Simulation summary

Calculations on randomly placed Nb atoms on Sc sites in Al3Sc (Pm-3m) (12.0 per 100 lattice sites, or 48% of the Sc sites) with LDA on PBEsol geometries yield a Fermi-level DOS per atom of 0.45 states/(eV atom).
With PBEsol + non-self-consistent spin-orbit coupling on rescaled r²SCAN geometries, we obtain for a free-standing 0.45 nm thick (100) film of tantalum carbide (Fm-3m, #225) (2 atomic layers) a Fermi-level DOS per atom of 0.402 states/(eV atom).
With PBEsol, we obtain for randomly placed Pd atoms on Cu sites in copper (Fm-3m, #225) (25.0 per 100 lattice sites) a Fermi-level DOS per atom of 0.34 states/(eV atom).
With r2SCAN, we obtain for a free-standing 1.08 nm thick (0001) film of osmium (P6_3/mmc, #194) (5 atomic layers, with 7.7 Cl atoms/nm² adsorbed in an ordered layer on the top face) a Fermi-level DOS normalized per conductor atom of 0.993 states/(eV atom).
With PBEsol, we obtain for amorphous Ti72N18O10 (melt-quenched) (remark: a learned potential made the glass) a g(EF) of 0.87 states/(eV atom).
With PBEsol on rescaled r²SCAN geometries, we obtain for a free-standing 1.32 nm thick (110) film of Al3Os2 (I4/mmm, #139) (6 atomic layers) a Fermi-level DOS per atom of 0.684 states/(eV atom).
Calculations on a free-standing 0.45 nm diameter [100] nanowire of diplatinum silicide (I4/mmm, #139) (4 atoms per repeat, as Pt2Si2) with PBEsol on rescaled r²SCAN geometries yield a Fermi-level DOS per atom of 0.802 states/(eV atom).
Calculations on randomly placed Sb atoms on Rh sites in Rh (Fm-3m) (2.9 per 100 lattice sites) with PBEsol yield a Fermi-level DOS per atom of 1.2 states/(eV atom).
Calculations on randomly placed Nb atoms on Ru sites in ruthenium (P6_3/mmc, #194) (3.1 per 100 lattice sites) with PBEsol yield a Fermi-level DOS per atom of 0.81 states/(eV atom).
Calculations on amorphous-phase Ru48Al12N40 (melt-quenched) with r²SCAN on PBEsol geometries (remark: some light atoms bonded to each other; not fully relaxed; a learned potential made the glass) yield a g(EF) of 0.54 states/(eV atom).
Calculations on randomly placed interstitial F atoms in tantalum (Im-3m, #229) (12.0 per 100 lattice sites) with LDA on PBEsol geometries (remark: not fully relaxed) yield a Fermi-level DOS per atom of 0.88 states/(eV atom).
With RPBE on rescaled r²SCAN geometries, we obtain for a free-standing 0.21 nm thick (11-20) film of Al3Pd2 (P-3m1, #164) (1 atomic layer) a Fermi-level DOS per atom of 0.668 states/(eV atom).
With r2SCAN, we obtain for a free-standing 0.93 nm diameter [010] nanowire of Ru2Si (Pnma) (21 atoms per repeat, as Ru14Si7) (remark: magnetic here, unlike the bulk, perhaps spuriously; functionals differ widely on its moments; another spin state competes) a Fermi-level DOS per atom of 0.668 states/(eV atom).
With PBEsol, we obtain for randomly placed Os atoms on Al sites in AlOs (Pm-3m, #221) (6.1 per 100 lattice sites, or 12% of the Al sites, begun with parallel moments) (remark: relaxed without spin) a Fermi-level DOS per atom of 0.69 states/(eV atom).
Calculations on a free-standing 1.56 nm diameter [001] nanowire of zirconium disilicide (Cmcm, #63) (42 atoms per repeat, as Zr14Si28) with r2SCAN (remark: partly reconstructed from the ideal cut) yield a Fermi-level DOS per atom of 0.453 states/(eV atom).
With PBEsol + non-self-consistent spin-orbit coupling on rescaled r²SCAN geometries, we obtain for a free-standing 0.72 nm thick (100) film of ditantalum silicide (I4/mcm, #140) (7 atomic layers, both faces Si-terminated) a Fermi-level DOS per atom of 0.573 states/(eV atom).